HSE06 hybrid DFT run on HgP2 in Pna21, #33 finished: calculated min. direct gap = 2.068 eV